Computed values

We ran r2SCAN+rVV10 on a polar Pca2_1 Hf$_{0.5}$Zr$_{0.5}$O$_{2}$(111) slab between the (0001) faces of two ruthenium electrodes shorted together (6 cation planes thick, ordered alloy, hcp Ru strained to fit the film, abrupt single-domain model, polarization counted from cubic fluorite, with Zr in place of all the outermost cations at its top interface, polarized away from the top interface, at the interface that the polarization points toward) (remark: not checked against measurements) and found that its interlayer spacing between the last cation layer of the film and the first electrode layer is 2.80 Å, its first-layer buckling of the electrode is 0.16 Å, its Bader charge per unit area of the electrode half nearer the interface is -0.76 e/nm², its mean Bader charge on the outermost oxygen atoms of the film is -1.27 e and its largest outward offset of the film's O from its terminal cation layer is 0.79 Å. When a wurtzite Al$_{0.67}$Sc$_{0.33}$N(0001) capacitor with short-circuited W(110) electrodes (8 cation planes thick, ordered alloy with zigzag chains of the rarer cation, bcc W strained to fit the film, abrupt single-domain model, with 2/3 N added for each outermost cation at its top interface, polarized away from the top interface, at the interface that the polarization points away from) is calculated with r2SCAN+rVV10 (remark: not checked against measurements; an electrode reconstructed), the interlayer spacing between the last cation layer of the film and the first electrode layer is 3.11 Å, the first-layer buckling of the electrode is 1.66 Å, the Bader charge per unit area of the electrode half nearer the interface is 11.98 e/nm², the mean Bader charge on the outermost nitrogen atoms of the film is -1.73 e and the largest outward offset of the film's N from its terminal cation layer is 3.66 Å. When an orthorhombic (Pca2_1) Hf$_{0.5}$Zr$_{0.5}$O$_{2}$(001) ferroelectric capacitor with N-terminated TiN(111) electrodes at zero bias (8 cation planes thick, ordered alloy, rock-salt TiN strained to fit the film, abrupt single-domain model, polarization counted from cubic fluorite, with 1/2 O removed for each outermost cation at its top interface, polarized toward the top interface, at the interface that the polarization points toward) is calculated with r2SCAN+rVV10 (remark: not checked against measurements; an electrode reconstructed; the film reconstructed here), the interlayer spacing between the last cation layer of the film and the first electrode layer is 1.65 Å, the first-layer buckling of the electrode is 0.21 Å, the Bader charge per unit area of the electrode half nearer the interface is -7.08 e/nm², the mean Bader charge on the outermost oxygen atoms of the film is -1.28 e and the largest outward offset of the film's O from its terminal cation layer is -0.28 Å. We ran r2SCAN+rVV10 on a polar Pca2_1 Hf$_{0.5}$Zr$_{0.5}$O$_{2}$(001) slab between the (110) faces of two molybdenum electrodes shorted together (8 cation planes thick, ordered alloy, bcc Mo strained to fit the film, abrupt single-domain model, polarization counted from cubic fluorite, with Nb in place of the metal of the electrode's first plane at its top interface, polarized away from the top interface, at the interface that the polarization points away from) (remark: not checked against measurements) and found that its interlayer spacing between the last cation layer of the film and the first electrode layer is 2.93 Å, its first-layer buckling of the electrode is 0.21 Å, its Bader charge per unit area of the electrode half nearer the interface is 4.80 e/nm², its mean Bader charge on the outermost oxygen atoms of the film is -1.34 e and its largest outward offset of the film's O from its terminal cation layer is 1.66 Å. We ran r2SCAN+rVV10 on a shorted capacitor of tetragonal (P4mm) BaTiO3 (001) on SrO-ended SrRuO3(001) and under Au(001) (17 cation planes thick, ending in TiO2, cubic perovskite SrRuO3 and fcc Au strained to fit the film, abrupt single-domain model, polarized away from the top interface, at the interface that the polarization points toward) (remark: not checked against measurements) and found that its interlayer spacing between the last cation layer of the film and the first electrode layer is 1.87 Å, its first-layer buckling of the electrode is 0.13 Å, its Bader charge per unit area of the electrode half nearer the interface is 0.56 e/nm², its mean Bader charge on the outermost oxygen atoms of the film is -1.32 e and its largest outward offset of the film's O from its terminal cation layer is -0.10 Å. We ran r2SCAN+rVV10 on a polar Pca2_1 ZrO$_{2}$(111) slab between the (0001) faces of two ruthenium electrodes shorted together (6 cation planes thick, hcp Ru strained to fit the film, abrupt single-domain model, polarization counted from cubic fluorite, with 1/2 O added for each outermost cation at its top interface, polarized away from the top interface, at the interface that the polarization points toward) (remark: not checked against measurements) and found that its interlayer spacing between the last cation layer of the film and the first electrode layer is 2.82 Å, its first-layer buckling of the electrode is 0.16 Å, its Bader charge per unit area of the electrode half nearer the interface is -0.60 e/nm², its mean Bader charge on the outermost oxygen atoms of the film is -1.28 e and its largest outward offset of the film's O from its terminal cation layer is 0.81 Å. When the TaN/Al$_{0.86}$B$_{0.14}$N/TaN stack in short circuit ((0001)-oriented wurtzite film, Ta-terminated (111) electrodes) (8 cation planes thick, ordered alloy with zigzag chains of the rarer cation, rock-salt TaN strained to fit the film, single domain, at the interface that the polarization points toward) is calculated with r2SCAN+rVV10 (remark: not checked against measurements; an interface reacted; the film reconstructed here), the interlayer spacing between the last cation layer of the film and the first electrode layer is 2.51 Å, the first-layer buckling of the electrode is 0.36 Å, the Bader charge per unit area of the electrode half nearer the interface is -0.17 e/nm², the mean Bader charge on the outermost nitrogen atoms of the film is -2.33 e and the largest outward offset of the film's N from its terminal cation layer is 1.15 Å. When a Pca2_1 Hf$_{0.5}$Zr$_{0.5}$O$_{2}$(001) ferroelectric capacitor with RuAl(110) top and bottom electrodes in short circuit (8 cation planes thick, ordered alloy, CsCl-type RuAl strained to fit the film, abrupt single-domain model, polarization counted from cubic fluorite, with 1/2 N added for each outermost cation at its top interface, polarized toward the top interface, at the interface that the polarization points toward) is calculated with r2SCAN+rVV10 (remark: not checked against measurements), the interlayer spacing between the last cation layer of the film and the first electrode layer is 2.60 Å, the first-layer buckling of the electrode is 0.54 Å, the Bader charge per unit area of the electrode half nearer the interface is 6.42 e/nm², the mean Bader charge on the outermost nitrogen atoms of the film is -1.60 e, the mean Bader charge on the outermost oxygen atoms of the film is -1.39 e and the largest outward offset of the film's N from its terminal cation layer is 1.45 Å. We ran r2SCAN+rVV10 on a wurtzite Al$_{0.67}$Sc$_{0.33}$N(0001) capacitor with short-circuited Mo(110) electrodes (8 cation planes thick, ordered alloy with zigzag chains of the rarer cation, bcc Mo strained to fit the film, single domain, with Ti in place of the metal of the electrode's first plane at its top interface, polarized away from the top interface, at the interface that the polarization points toward) (remark: not checked against measurements) and found that its interlayer spacing between the last cation layer of the film and the first electrode layer is 2.58 Å, its first-layer buckling of the electrode is 0.47 Å, its Bader charge per unit area of the electrode half nearer the interface is -3.37 e/nm², its mean Bader charge on the outermost nitrogen atoms of the film is -2.21 e and its largest outward offset of the film's N from its terminal cation layer is -0.31 Å. We ran r2SCAN+rVV10 on a polar Pca2_1 Hf$_{0.5}$Zr$_{0.5}$O$_{2}$(001) slab between the (110) faces of two tungsten electrodes shorted together (8 cation planes thick, ordered alloy, bcc W strained to fit the film, single domain, polarization counted from cubic fluorite, with Sn in place of all the outermost cations at its top interface, polarized toward the top interface, at the interface that the polarization points toward) (remark: not checked against measurements; an interface reacted; the film reconstructed here) and found that its interlayer spacing between the last cation layer of the film and the first electrode layer is 2.76 Å, its first-layer buckling of the electrode is 0.29 Å, its Bader charge per unit area of the electrode half nearer the interface is 6.30 e/nm², its mean Bader charge on the outermost oxygen atoms of the film is -1.16 e and its largest outward offset of the film's O from its terminal cation layer is 1.54 Å. We ran r2SCAN+rVV10 on a shorted capacitor of polar (Pca21) HfO2 (001) between Ti-ended TiN(111) electrodes (8 cation planes thick, rock-salt TiN strained to fit the film, abrupt single-domain model, polarization counted from cubic fluorite, with 1/2 O removed for each outermost cation at its top interface, polarized toward the top interface, at the interface that the polarization points toward) (remark: not checked against measurements; the film reconstructed here) and found that its interlayer spacing between the last cation layer of the film and the first electrode layer is 2.48 Å, its first-layer buckling of the electrode is 0.13 Å, its Bader charge per unit area of the electrode half nearer the interface is 3.43 e/nm², its mean Bader charge on the outermost oxygen atoms of the film is -1.44 e and its largest outward offset of the film's O from its terminal cation layer is 1.12 Å.